Calculated properties

GGA-PBEsol gives Al4 As1 B1 P4 (I-4) a directionally averaged hole effective mass (harmonic mean) of 0.318 mₑ, a G_VRH of 54.11 GPa, a Young's modulus E in the Hill approximation of 136.4 GPa, a C11 of 154.2 GPa and a C12 of 58.32 GPa.
PBEsol+D3(BJ) predicts that As1 Ga1 O2 S1 (P4mm) has a directionally averaged hole effective mass (harmonic mean) of 0.554 mₑ.
GGA-PBEsol predicts that Ge3 Mg4 Se5 Te2 (R3m) (-2% biaxial strain in the (0001) plane) has a directionally averaged hole effective mass (harmonic mean) of 0.461 mₑ, a strain energy E_s of 6.618 meV per atom and an average in-plane stress (σ_xx + σ_yy)/2 (tensile > 0) of -2.395 GPa.
DFT-LDA predicts that KSnAs (potassium tin arsenide) (P63mc) (-1% biaxial strain in the (10-10) plane) has a directionally averaged hole effective mass (harmonic mean) of 0.260 mₑ, a strain energy E_s of 1.159 meV per atom and an average in-plane stress (σ_xx + σ_yy)/2 (tensile > 0) of -0.641 GPa.
MS0 gives beta-Ge3N4 (+1.2% shear strain between [1-100] and [11-20]) (remark: doubtful) a directionally averaged hole effective mass (harmonic mean) of 5.339 mₑ.
GGA-PBEsol predicts that Ge1 S2 (I-42d) has a directionally averaged hole effective mass (harmonic mean) of 0.571 mₑ.
GGA-PBEsol gives Pb3 Se2 Sn1 Te2 (R3m) (remark: doubtful: the gap is so narrow that the bands may be inverted) a directionally averaged hole effective mass (harmonic mean) of 0.081 mₑ.
GGA-PBEsol predicts that Ca2Ta2O7 (Fd-3m) (-0.8% uniaxial strain along [111]) has a directionally averaged hole effective mass (harmonic mean) of 1.617 mₑ, a strain energy E_s of 0.801 meV per atom and a σ_uniaxial (tensile > 0) of -2.188 GPa.
rev-vdW-DF2 predicts that Al2 Mg2 S2 Se3 (P-3m1) has a directionally averaged hole effective mass (harmonic mean) of 0.539 mₑ.
vdW-DF2 gives B2 In1 N3 (P63/m) (at 2 GPa) a directionally averaged hole effective mass (harmonic mean) of 1.972 mₑ.
r²SCAN gives H8 N2 Si2 (P21/c) (at 2 GPa) (remark: doubtful) a directionally averaged hole effective mass (harmonic mean) of 2.381 mₑ.
r²SCAN gives As1 Hf2 K1 O6 (Amm2) (at 6 GPa) a directionally averaged hole effective mass (harmonic mean) of 1.816 mₑ.
r2SCAN+rVV10 gives Pb3Be2S5 (lead beryllium sulfide) (R3m) a directionally averaged hole effective mass (harmonic mean) of 0.409 mₑ.
HSE gives Ga2Te5 (I4/m) (+2.25% shear strain between [001] and [100]) (remark: doubtful) a directionally averaged hole effective mass (harmonic mean) of 0.458 mₑ.
TM gives Ca1 O1 Te1 Zn1 (P63mc) a directionally averaged hole effective mass (harmonic mean) of 0.325 mₑ.
GGA-PBEsol gives Mg5 Pb1 Se4 Te2 (P3m1) (remark: doubtful) a directionally averaged hole effective mass (harmonic mean) of 0.520 mₑ.
rev-vdW-DF2 gives Hf2 Pt1 S2 Se4 (Cm) (-2% uniaxial strain along [001]) (remark: doubtful) a directionally averaged hole effective mass (harmonic mean) of 0.410 mₑ.
DFT-LDA predicts that PbCd5Se4Te2 (P3m1) (remark: doubtful: the gap is so narrow that the bands may be inverted) has a directionally averaged hole effective mass (harmonic mean) of 0.265 mₑ.
vdW-DF-cx predicts that Li2HCl (R-3m) (+3% biaxial strain in the (0001) plane, other dimensions held) (remark: doubtful) has a directionally averaged hole effective mass (harmonic mean) of 0.870 mₑ.
DFT-LDA predicts that C2H8ClN5O (P-1) (-4.5% uniaxial strain along [001], other dimensions held) (remark: doubtful) has a directionally averaged hole effective mass (harmonic mean) of 3.783 mₑ.
GLLB-SC predicts that HfO2 (hafnium oxide) (Pbcn) (+1.5% uniaxial strain along [001]) (remark: doubtful) has a directionally averaged hole effective mass (harmonic mean) of 1.888 mₑ.
GGA-PBEsol predicts that B7 N4 P3 (I-4m2) (+3% uniaxial strain along [100]) (remark: doubtful: the gap is so narrow that the bands may be inverted) has a directionally averaged hole effective mass (harmonic mean) of 0.282 mₑ.
r²SCAN predicts that ordered Cs2Rb0.5K0.5P (P-62m) has a directionally averaged hole effective mass (harmonic mean) of 1.696 mₑ.
r²SCAN gives O2 Si1 (Ama2) (at 8 GPa) (remark: doubtful) a directionally averaged hole effective mass (harmonic mean) of 3.354 mₑ.